Simulation summary

Formula & Symmetry & Functional & Surface energy γ [J m-2] \\
\hline
(110)-oriented ordered GaAs₀.₂₅P₀.₇₅ surface & P-43m & r²SCAN & 0.86 \\